Simulation summary

Within r²SCAN+rVV10, a surface O atom (bonded to Hf, and to Ta of the adsorbate; accepting an H bond from O; 0.1 Å below the adsorbate-free surface's top heavy atom) beside intact adsorbed TaCl5 on amorphous HfO2 bearing 6.7 OH groups per square nanometer (adsorbed at an areal density of 0.84/nm²) (remark: one small patch, and a learned potential made the glass; a bond of the surface opens) is found to have a length of the O–Hf bond of 2.09 Å, an oxygen–tantalum bond distance to the adsorbate of 1.89 Å and a H···A hydrogen-bond length (accepted from O) of 1.45 Å.

Within r²SCAN, interstitial O in HfZrO4 (Pc) (an ordered alloy, in its lowest form at each charge) (remark: not checked against measurements) is found to have a relaxation volume (charge state -2, electron reservoir at the VBM) of 6.9 Å³, a relaxation volume in charge state -2 with the Fermi level at the conduction band minimum of 2.7 Å³, a ∂E^f/∂ε_biax, (001) plane, tensile ε > 0, q = -2, E_F = VBM of 14 meV/% and a strain derivative of the defect formation energy under uniaxial tension along [100], charge state -2, Fermi level at the VBM of 44 meV/%.

Within HSE, V_O defect in the interface region of a-HfO2 on a-Al2O3 (0.9 Å into the amorphous Al2O3 from interface 1, total charge 0, reaction: the O vacancy + H2 → 2 H on its cations) (remark: one path at one site in one model; not checked against measurements) is found to have a forward energy barrier of 0.24 eV.

Sc-substituted m-phase Hf0.5Zr0.5O2 (P21/c) with a Sc cation fraction of 6.25% and a compensating O-vacancy fraction of 1.56% (cell and ions relaxed to zero stress, single Hf15Zr15Sc2O63 SQS cell) was studied in GGA-PBEsol (remark: not checked against measurements), where its smallest pseudocubic lattice constant equals 5.120 Å, its intermediate pseudocubic lattice parameter equals 5.181 Å and its length of the longest pseudocubic cell edge equals 5.286 Å.